According to r2SCAN+rVV10 on rev-vdW-DF2 geometries, an ordered monolayer of the sulfonic acid C6H6O3S (R-SO3H → RSO3* + H*, R = phenyl, H* on a surface anion) on bare α-Al2O3(0001) (3.41 molecules per nm², 2 per cell) (remark: not checked against measurements) has an energy change per molecule on reaction of the gas with the uncoated surface (negative if energy is released) of -3.21 eV.
At the r2SCAN+rVV10 on rev-vdW-DF2 geometries level, an ordered monolayer of the silanetriol C18H40O3Si (O-H* + R-Si(OH)3 → O-Si(OH)2R* + H2O, R = octadecyl) on β-Si3N4(0001) terminated with 6.0 OH nm⁻² and 6.0 NH nm⁻² (packing density 4 molecules/nm², 2 per supercell) (remark: not checked against measurements; the silanes aren't cross-linked) shows an energy change per molecule on reaction of the gas with the uncoated surface (negative if energy is released) of -1.81 eV.
According to BEEF-vdW on rev-vdW-DF2 geometries, an ordered monolayer of the carboxylic acid C13H26O2 (R-COOH → RCOO* + H*, R = dodecyl, H* on a surface anion) on pristine m-HfO2(001) (packing density 3.79 molecules/nm², 1 per supercell) (remark: not checked against measurements; includes a rearrangement of the surface) has an energy change per molecule on reaction of the gas with the uncoated surface (negative if energy is released) of -2.50 eV.
At the optB88-vdW on rev-vdW-DF2 geometries level, an ordered monolayer of the thiol C8H18S (R-SH → RS* + H*, R = octyl, H* on a surface anion) on bare rutile TiO2(110) (packing density 3.49 molecules/nm², 2 per supercell) (remark: not checked against measurements; sensitive to the slab's thickness; protons moved, so the layer isn't quite the equation's product) shows an energy change per molecule on reaction of the gas with the uncoated surface (negative if energy is released) of -1.77 eV.
At the optB88-vdW on rev-vdW-DF2 geometries level, an ordered monolayer of the alkene C20H40 (Si-H* + R-CH=CH2 → Si-CH2CH2R*, R = octadecyl) on Si(111):H (1 H per topmost Si) (packing density 3.91 molecules/nm², 2 per supercell) (remark: not checked against measurements) shows an energy change per molecule on reaction of the gas with the uncoated surface (negative if energy is released) of -3.51 eV.
At the rev-vdW-DF2 level, an ordered monolayer of the alkyne C12H5F17 (R-C≡CH → RCC* + ½ H2, R = 1H,1H,2H,2H-perfluorodecyl) on adsorbate-free Mo(110) surface (packing density 2.38 molecules/nm², 1 per supercell) (remark: not checked against measurements) shows an energy change per molecule on reaction of the gas with the uncoated surface (negative if energy is released) of -4.11 eV, a grafting energy per unit area from the vapour onto the ungrafted surface (negative = favourable) of -9.8 eV/nm² and a work function of the unfunctionalized surface of 4.83 eV.
According to optB88-vdW on rev-vdW-DF2 geometries, an ordered monolayer of the carboxylic acid C7H6O2 (R-COOH → RCOO* + H*, R = phenyl, H* on a surface anion) on pristine Cu2O(111) (packing density 4.84 molecules/nm², 3 per supercell) (remark: not checked against measurements; a non-stoichiometric surface may be more stable; not every molecule is bonded to the surface; protons moved, so the layer isn't quite the equation's product; includes a rearrangement of the surface) has an energy change per molecule on reaction of the gas with the uncoated surface (negative if energy is released) of -1.81 eV.
According to r2SCAN+rVV10 on rev-vdW-DF2 geometries, an ordered monolayer of the carboxylic acid C7H6O2 (R-COOH → RCOO* + ½ H2, R = phenyl) on bare Cu(111) (5.21 molecules per nm², 2 per cell) (remark: not checked against measurements) has an energy change per molecule on reaction of the gas with the uncoated surface (negative if energy is released) of -1.13 eV and a work function of the unfunctionalized surface of 4.97 eV.